[PBE0-D3(BJ)//ωB97X-D3(BJ)] gas-phase ion-pair formation e⁻ + VO(OEt)3 → V(OEt)3⁺ + O⁻ + e⁻ (remark: not checked against measurements): thermodynamic energy threshold E_thr at 0 K = 10.94 eV
[CCSD(T)//ωB97X-D3(BJ)] Cl⁺ fragment ion production via e⁻ + TiCl₃(NCO) → TiCl₂(NCO) + Cl⁺ + 2e⁻ in the gas phase (remark: not checked against measurements; some of this molecule's thresholds have a large triples correction): thermodynamic energy threshold E_thr at 0 K = 16.91 eV
[CCSD(T)//ωB97X-D3(BJ)] the gas-phase dissociative electron attachment e⁻ + Te(OH)(OtBu) → Te(OtBu) + OH⁻ (remark: not checked against measurements): thermodynamic energy threshold E_thr at 0 K = 1.13 eV
[CCSD(T)//ωB97X-D3(BJ)] dissociative ionization of gaseous Mn(NH₂)(CO)₃ by electron impact to give Mn(NH₂)(CO)₂ + CO⁺ + 2 e⁻ (remark: not checked against measurements; some of this molecule's thresholds have a large triples correction; a ground state's spin is unsure): thermodynamic energy threshold E_thr at 0 K = 15.57 eV
[CCSD(T)//ωB97X-D3(BJ)] gas-phase dissociative electron attachment e⁻ + SiCl2(NHtBu) → SiCl(NHtBu) + Cl⁻ (remark: not checked against measurements): thermodynamic energy threshold E_thr at 0 K = -0.90 eV
[CCSD(T)//ωB97X-D3(BJ)] gas-phase dissociative ionization e⁻ + ScCl2(NMe2) → ScCl2 + NMe2⁺ (rearranged) + 2 e⁻ (remark: not checked against measurements): thermodynamic energy threshold E_thr at 0 K = 10.05 eV
[r2SCAN-D4//ωB97X-D3(BJ)] the gas-phase dissociative electron attachment e⁻ + Co(NH2)(iPr-amd) → Co(NH2) + iPr-amd⁻, iPr-amd: N,N'-diisopropylacetamidinato (remark: not checked against measurements): thermodynamic energy threshold E_thr at 0 K = 2.10 eV
[B2GP-PLYP-D3(BJ)//ωB97X-D3(BJ)] the gas-phase dissociative electron attachment e⁻ + SeCl(OtBu) → SeCl⁻ + OtBu (remark: not checked against measurements): thermodynamic energy threshold E_thr at 0 K = 0.07 eV
[CCSD(T)//ωB97X-D3(BJ)] ionizing electron–Fe(CO)(NO)₂ collision in the gas phase that yields the Fe(NO)₂ cation, a neutral CO fragment and 2 free electrons (remark: not checked against measurements): thermodynamic energy threshold E_thr at 0 K = 8.80 eV
[CCSD(T)//ωB97X-D3(BJ)] the gas-phase dissociative ionization e⁻ + GeCl3(NSi2H6) → GeCl3⁺ + NSi2H6 + 2 e⁻ (remark: not checked against measurements): thermodynamic energy threshold E_thr at 0 K = 12.47 eV
[r2SCAN-D4//ωB97X-D3(BJ)] gas-phase dissociative ionization e⁻ + Te(OH)(OtBu) → Te(OtBu)⁺ + OH + 2 e⁻ (remark: not checked against measurements): thermodynamic energy threshold E_thr at 0 K = 10.57 eV
[B2GP-PLYP-D3(BJ)//ωB97X-D3(BJ)] gas-phase dissociative ionization e⁻ + Fe(chd)(CO)3 → Fe(chd)(CO)2 + CO⁺ + 2 e⁻, chd: 1,3-cyclohexadiene (remark: not checked against measurements; the double hybrid and the other functionals disagree; a ground state's spin is unsure): thermodynamic energy threshold E_thr at 0 K = 16.71 eV
[PBE0-D3(BJ)//ωB97X-D3(BJ)] gas-phase dissociative electron attachment e⁻ + MgCp(CF3) → Mg(CF3) + Cp⁻ (remark: not checked against measurements): thermodynamic energy threshold E_thr at 0 K = 1.77 eV
[B2GP-PLYP-D3(BJ)//ωB97X-D3(BJ)] the gas-phase ion-pair formation e⁻ + RhCp(CO)(thf) → RhCp(CO)⁻ + THF⁺ + e⁻, thf: tetrahydrofuran (remark: not checked against measurements): thermodynamic energy threshold E_thr at 0 K = 8.79 eV
[ωB97M-V//ωB97X-D3(BJ)] the gas-phase dissociative ionization e⁻ + SnCl3(hfac) → SnCl2(hfac)⁺ + Cl + 2 e⁻, hfac: hexafluoroacetylacetonato (remark: not checked against measurements): thermodynamic energy threshold E_thr at 0 K = 10.92 eV
[CCSD(T)//ωB97X-D3(BJ)] gas-phase dissociative electron attachment e⁻ + TeCl(NEt2) → TeCl + NEt2⁻ (remark: not checked against measurements): thermodynamic energy threshold E_thr at 0 K = 1.29 eV
[B2GP-PLYP-D3(BJ)//ωB97X-D3(BJ)] gas-phase ion-pair formation e⁻ + Se(SMe)2 → Se(SMe)⁻ + SMe⁺ (rearranged) + e⁻ (remark: not checked against measurements): thermodynamic energy threshold E_thr at 0 K = 8.22 eV
[r2SCAN-D4//ωB97X-D3(BJ)] the gas-phase dissociative electron attachment e⁻ + WCl5(thf) → WCl5⁻ + THF, thf: tetrahydrofuran (remark: not checked against measurements): thermodynamic energy threshold E_thr at 0 K = -2.07 eV
[B2GP-PLYP-D3(BJ)//ωB97X-D3(BJ)] the gas-phase dissociative ionization e⁻ + Fe(CO)3(thf) → Fe(CO)2(thf)⁺ + CO + 2 e⁻, thf: tetrahydrofuran (remark: not checked against measurements; spin-contaminated): thermodynamic energy threshold E_thr at 0 K = 7.12 eV
[B2GP-PLYP-D3(BJ)//ωB97X-D3(BJ)] the gas-phase dissociative electron attachment e⁻ + WOF4(NHMe2) → WF4(NHMe2)⁻ (as loosely held pieces) + O (remark: not checked against measurements): thermodynamic energy threshold E_thr at 0 K = 6.33 eV
[r2SCAN-D4//ωB97X-D3(BJ)] gas-phase dissociative ionization e⁻ + Hf(NMe2)3(OAc) → Hf(NMe2)2(OAc) + NMe2⁺ (rearranged) + 2 e⁻ (remark: not checked against measurements): thermodynamic energy threshold E_thr at 0 K = 9.92 eV
[B2GP-PLYP-D3(BJ)//ωB97X-D3(BJ)] the gas-phase dissociative electron attachment e⁻ + Co(C2Me2)(CO)2(NO) → Co(C2Me2)(CO)2 + NO⁻, C2Me2: 2-butyne (remark: not checked against measurements; spin-contaminated): thermodynamic energy threshold E_thr at 0 K = 0.51 eV
[CCSD(T)//ωB97X-D3(BJ)] gas-phase dissociative electron attachment e⁻ + Sc(iPr)Cl₂ → ScCl₂ + iPr⁻ (remark: not checked against measurements): thermodynamic energy threshold E_thr at 0 K = 3.31 eV
[r2SCAN-D4//ωB97X-D3(BJ)] gas-phase dissociative electron attachment e⁻ + BMe2(SiMe3) → BMe(SiMe3) + CH3⁻ (remark: not checked against measurements): thermodynamic energy threshold E_thr at 0 K = 4.04 eV
[CCSD(T)//ωB97X-D3(BJ)] the gas-phase dissociative electron attachment e⁻ + InMe2(iBu) → InMe(iBu)⁻ + CH3 (remark: not checked against measurements): thermodynamic energy threshold E_thr at 0 K = 1.33 eV
[PBE0-D3(BJ)//ωB97X-D3(BJ)] gas-phase dissociative electron attachment e⁻ + TeH(NHtBu) → TeH⁻ + NHtBu (remark: not checked against measurements): thermodynamic energy threshold E_thr at 0 K = -0.09 eV
[CCSD(T)//ωB97X-D3(BJ)] O₂CH⁻ + Cu(O₂CH) fragmentation channel in DEA to gaseous Cu(O₂CH)₂ (remark: not checked against measurements): thermodynamic energy threshold E_thr at 0 K = 0.15 eV
[r2SCAN-D4//ωB97X-D3(BJ)] gas-phase dissociative ionization e⁻ + GaCl2(NMe2) → GaCl2 + NMe2⁺ (rearranged) + 2 e⁻ (remark: not checked against measurements): thermodynamic energy threshold E_thr at 0 K = 8.89 eV
[B2GP-PLYP-D3(BJ)//ωB97X-D3(BJ)] the gas-phase dissociative ionization e⁻ + GaH2(NMe2) → GaH2 + NMe2⁺ (rearranged) + 2 e⁻ (remark: not checked against measurements): thermodynamic energy threshold E_thr at 0 K = 9.25 eV
[r2SCAN-D4//ωB97X-D3(BJ)] gas-phase dissociative ionization e⁻ + MnCp(CO)2(PH3) → MnCp(CO)(PH3) + CO⁺ + 2 e⁻ (remark: not checked against measurements; the double hybrid and the other functionals disagree; a ground state's spin is unsure): thermodynamic energy threshold E_thr at 0 K = 16.21 eV
[ωB97M-V//ωB97X-D3(BJ)] gas-phase ion-pair formation e⁻ + Co(CO)(NO)(PMe3) → Co(CO)(PMe3)⁺ + NO⁻ + e⁻ (remark: not checked against measurements; spin-contaminated): thermodynamic energy threshold E_thr at 0 K = 7.02 eV
[ωB97M-V//ωB97X-D3(BJ)] gas-phase dissociative ionization e⁻ + MgPh2 → MgPh⁺ + Ph + 2 e⁻ (remark: not checked against measurements): thermodynamic energy threshold E_thr at 0 K = 9.68 eV